{"compound": "β-Ga2O3", "space_group": "C2/m, No. 12", "system": "defect pair of a substitutional Si impurity at the Ga site and a native O interstitial, charge +1, at a 4-fold site of Ga and a 3-fold site of O, Cs symmetry, local vibrational mode: the 3rd highest of 5", "method": "RPBE at r²SCAN's lattice", "remark": "its lab check passed, but had no case like this", "harmonic wavenumber [cm⁻¹]": 918}
{"compound": "Rh(111) (clean)", "system": "band of the antisymmetric Mo-F stretch of F bonded to Mo and Rh (the higher in wavenumber of 2 such; one mode per cell) at the reacting site after the step MoF6 → MoF5* + F*, 1.0 nm² cell", "method": "PBEsol", "remark": "such values missed their lab check in r2SCAN+rVV10; the product may have lower forms", "harmonic wavenumber [cm⁻¹]": 505}
{"compound": "α-cristobalite SiO2(101) slab bearing 4.9 single silanols (≡Si-OH) per square nanometer of surface", "system": "band of the O-H stretch of weakly hydrogen-bonded OH bonded to Si (the lower in wavenumber of 2 such; one mode per cell) at the reacting site after the step O-SiMe3* + AlMe3 → O-AlMe2* + SiMe4 (earlier: SiMe3(NMe2) binds at O-H and loses NMe2 as HNMe2), 1.6 nm² cell", "method": "r²SCAN+rVV10", "remark": "such values missed their lab check in r2SCAN+rVV10; the product may have lower forms", "harmonic wavenumber [cm⁻¹]": 3724, "harmonic vibrational frequency upon H-to-D isotopic substitution [cm⁻¹]": 2713}
{"compound": "hydroxylated m-ZrO2(001) with 7.5 bridging OH/nm²", "system": "band of the bend of OH bonded to Hf and two Zr (mixed with the bend of OH bonded to two Zr; the higher in wavenumber of 2 such; one mode per cell) at the reacting site after the step O-H* + HfCl4 → O-HfCl3* + HCl, 1.1 nm² cell", "method": "PBEsol", "remark": "such values missed their lab check in r2SCAN+rVV10; the product may have lower forms", "harmonic wavenumber [cm⁻¹]": 753}
{"compound": "wurtzite GaN", "system": "defect pair of a substitutional Mg impurity at the Ga site and a substitutional Mn impurity at the Ga site, charge -1, Cs symmetry, local vibrational mode: the 2nd highest of 4, in a phonon gap", "method": "RPBE at r²SCAN's lattice", "remark": "its lab check passed, but had no case like this", "harmonic wavenumber [cm⁻¹]": 365}
{"compound": "bare Ge(001) slab with the (2×1) reconstruction", "system": "band of the Ge-B stretch of BH2 bonded to two Ge (the lower in wavenumber of 2 such; one mode per cell) at the reacting site after the step BH3(g) → BH2* + H* (at the two atoms of one dimer (bare Ge and bare Ge)), 2.6 nm² cell", "method": "r²SCAN+rVV10", "remark": "other bonds also changed, which the equation doesn't show; the product may have lower forms", "harmonic wavenumber [cm⁻¹]": 386, "harmonic vibrational frequency upon H-to-D isotopic substitution [cm⁻¹]": 348}
{"compound": "3C-SiC(001)-2×1, otherwise H-covered", "system": "band of the bend of SiH bonded to two C and Si (the higher in wavenumber of 2 such; one mode per cell) beside the reacting site before the step C2H2(g) → C2H2* (at the two atoms of one dimer (bare Si and bare Si)), 1.5 nm² cell", "method": "PBEsol", "remark": "less sure, as it couples to atoms that were held", "harmonic wavenumber [cm⁻¹]": 695}
{"compound": "hydroxylated α-Al2O3(0001) surface with 15.3 bridging OH groups per nm²", "system": "band of the O-H stretch of hydrogen-bonded OH bonded to two Al (the 3rd highest in wavenumber of 4 such; one mode per cell) at the reacting site after the step O-H* + (O)2HfCl2* → (O)3HfCl* + HCl (earlier: HfCl4 binds at O-H and loses Cl as HCl, then the grafted group loses Cl as HCl to another O-H), 1.4 nm² cell", "method": "rev-vdW-DF2", "remark": "such values missed their lab check in r2SCAN+rVV10; the product may have lower forms", "harmonic wavenumber [cm⁻¹]": 3574}